At the PBE level, MoGeSi [I4mm] (biaxial ε_∥ = +1%, (001) plane) shows a lattice parameter a of 3.310 Å, a c of 8.051 Å, a crystal density of 7.404 g cm⁻³, a mean nearest-neighbour (NN) spacing of 2.637 Å, a shortest Mo–neighbor distance in the first coordination shell of 2.664 Å and a maximum first-shell Mo–neighbour separation r_max of 2.754 Å.
According to PBEsol, Ni (nickel) [Fm-3m] (NSP calculation) has a lattice parameter a of 3.456 Å, a crystal density of 9.444 g cm⁻³ and a mean nearest-neighbour (NN) spacing of 2.444 Å. Experimentally, Ni (Fm-3m) has a density of 8.9 g/cm³ (fibre). Experimentally, Ni (fcc, Fm-3m) has a = 3.52 Å (298 K).
According to r²SCAN+D3(BJ), W2Mo2S7Se [Pm] (-1.6% biaxial strain in the (001) plane) has a lattice parameter a of 5.428 Å, a b-axis length of 3.134 Å, a c of 12.54 Å, a crystal density of 6.716 g cm⁻³, a mean nearest-neighbour (NN) spacing of 2.400 Å and a shortest S–neighbor distance in the first coordination shell of 2.385 Å.
According to rVV10, Sn4C9Si3 [P3m1] (biaxial ε_∥ = +1.6%, (0001) plane) has a lattice parameter a of 3.039 Å, a c of 27.48 Å, a crystal density of 5.040 g cm⁻³, a mean nearest-neighbour (NN) spacing of 1.888 Å, a shortest Si–neighbor distance in the first coordination shell of 1.862 Å and a maximum first-shell Si–neighbour separation r_max of 1.949 Å.
According to PBE, Pt3TiSi4 [Pm] (biaxial ε_∥ = +1.5%, (001) plane) has a lattice parameter a of 5.670 Å, a b-axis length of 3.628 Å, a c of 6.126 Å, a crystal density of 9.823 g cm⁻³, a mean nearest-neighbour (NN) spacing of 2.469 Å and a shortest Pt–neighbor distance in the first coordination shell of 2.425 Å.
At the PBE level, HfTiO4 [P-421m] shows a lattice parameter a of 4.755 Å, a c of 6.201 Å, a crystal density of 6.877 g cm⁻³, a mean nearest-neighbour (NN) spacing of 1.986 Å, a shortest Ti–neighbor distance in the first coordination shell of 1.950 Å and a maximum first-shell Ti–neighbour separation r_max of 2.033 Å. Measurements on HfTiO4 (Pbcn) find a density of 7.21 g/cm³.
According to PBE, Fe3Co2Ni [P2/m] (-1% biaxial strain in the (100) plane) has a lattice parameter a of 6.296 Å, a b-axis length of 2.800 Å, a c of 7.982 Å, a crystal density of 8.391 g cm⁻³, a mean nearest-neighbour (NN) spacing of 2.430 Å and a shortest Co–neighbor distance in the first coordination shell of 2.425 Å.
At the PBEsol level, GaAl6As5Sb2 [R3m] (-1.6% biaxial strain in the (0001) plane) shows a lattice parameter a of 4.048 Å, a c of 71.22 Å, a crystal density of 4.188 g cm⁻³, a mean nearest-neighbour (NN) spacing of 2.478 Å, a shortest Al–neighbor distance in the first coordination shell of 2.457 Å and a maximum first-shell Al–neighbour separation r_max of 2.651 Å.
According to r²SCAN, HgSnSeTe [Pmm2] has a lattice parameter a of 4.430 Å, a b-axis length of 5.769 Å, a c of 4.563 Å, a crystal density of 7.488 g cm⁻³, a mean nearest-neighbour (NN) spacing of 2.839 Å and a shortest Se–neighbor distance in the first coordination shell of 2.735 Å.
At the PBEsol level, CuCo2Ru [C2/m] (+1.2% uniaxial deformation along [010]) (remark: not the ground state) shows a lattice parameter a of 8.329 Å, a b-axis length of 2.560 Å, a c of 4.359 Å, a crystal density of 10.26 g cm⁻³, a mean nearest-neighbour (NN) spacing of 2.501 Å and a shortest Ru–neighbor distance in the first coordination shell of 2.504 Å.
At the PBEsol level, Na3Cu5O4 [Cm] (-0.8% biaxial strain in the (001) plane) shows a lattice parameter a of 5.682 Å, a b-axis length of 5.993 Å, a c of 9.624 Å, a crystal density of 4.586 g cm⁻³, a mean nearest-neighbour (NN) spacing of 1.938 Å and a shortest O–neighbor distance in the first coordination shell of 1.781 Å.
At the rev-vdW-DF2 level, Sn4C3Ge [P3m1] (-1.5% uniaxial deformation along [0001]) shows a lattice parameter a of 3.739 Å, a c of 12.50 Å, a crystal density of 6.400 g cm⁻³, a mean nearest-neighbour (NN) spacing of 2.249 Å, a shortest Ge–neighbor distance in the first coordination shell of 2.516 Å and a maximum first-shell Ge–neighbour separation r_max of 2.629 Å.